First-principles data

scalar-relativistic r²SCAN run on pair of neutral Sc and Sr atoms in vacuum, lowest-energy electronic solution found, vs. two non-interacting atoms (remark: not checked against measurements) finished: E_int at R = 0.6 Å = 815.4 eV, E_int at R = 0.7 Å = 505.9 eV, E_int at R = 0.8 Å = 321.6 eV, E_int at R = 0.9 Å = 205.8 eV, E_int at R = 1 Å = 134.7 eV, E_int at R = 1.1 Å = 90.39 eV
scalar-relativistic LDA run on an isolated pair of neutral Zn and Kr atoms, lowest electronic state found, relative to the separate atoms (remark: not checked against measurements) finished: E_int at R = 0.6 Å = 971.1 eV, E_int at R = 0.7 Å = 553.0 eV, E_int at R = 0.8 Å = 314.3 eV, E_int at R = 0.9 Å = 187.9 eV, E_int at R = 1 Å = 117.7 eV, E_int at R = 1.1 Å = 76.15 eV
scalar-relativistic ωB97M-V run on pair of neutral Cr and Sn atoms in vacuum, lowest-energy electronic solution found, vs. two non-interacting atoms (remark: not checked against measurements) finished: E_int at R = 0.3 Å = 7750.9 eV, E_int at R = 0.35 Å = 5221.9 eV, E_int at R = 0.4 Å = 3652.9 eV, E_int at R = 0.45 Å = 2644.3 eV, E_int at R = 0.5 Å = 1954.5 eV, E_int at R = 0.6 Å = 1060.0 eV
scalar-relativistic CCSD(T) run on pair of neutral Na and Pb atoms in vacuum, lowest-energy electronic solution found, vs. two non-interacting atoms (remark: not checked against measurements) finished: E_int at R = 0.8 Å = 289.3 eV
scalar-relativistic r²SCAN run on pair of neutral Ca and Zn atoms in vacuum, lowest-energy electronic solution found, vs. two non-interacting atoms (remark: not checked against measurements) finished: E_int at R = 0.5 Å = 1115.9 eV, E_int at R = 0.6 Å = 587.1 eV, E_int at R = 0.7 Å = 334.2 eV, E_int at R = 0.8 Å = 204.8 eV, E_int at R = 0.9 Å = 131.6 eV, E_int at R = 1 Å = 86.40 eV
scalar-relativistic Hartree-Fock run on an isolated pair of neutral Ne and Ag atoms, lowest electronic state found, relative to the separate atoms (remark: not checked against measurements) finished: E_int at R = 0.5 Å = 933.5 eV, E_int at R = 0.6 Å = 521.7 eV, E_int at R = 0.7 Å = 310.7 eV, E_int at R = 0.8 Å = 192.8 eV, E_int at R = 0.9 Å = 123.2 eV, E_int at R = 1 Å = 80.29 eV
scalar-relativistic MP2 run on pair of neutral In and Ba atoms in vacuum, lowest-energy electronic solution found, vs. two non-interacting atoms (remark: not checked against measurements) finished: E_int at R = 2.8 Å = -0.042 eV
scalar-relativistic MP2 run on pair of neutral Li and Na atoms in vacuum, lowest-energy electronic solution found, vs. two non-interacting atoms (remark: not checked against measurements) finished: E_int at R = 0.25 Å = 533.6 eV, E_int at R = 0.3 Å = 368.0 eV, E_int at R = 0.35 Å = 270.1 eV, E_int at R = 0.4 Å = 208.9 eV, E_int at R = 0.45 Å = 165.6 eV, E_int at R = 0.5 Å = 130.5 eV